With DFT (r2SCAN), we obtain for Al₄Cu₁₅Zn [P4/mmm] a density of 7.77 g cm⁻³, an E_hull (compound itself excluded from the hull) of 8 meV/atom, a cohesive energy of the solid of 3.88 eV atom⁻¹ and a Fermi-level density of states of 0.28 per eV per atom.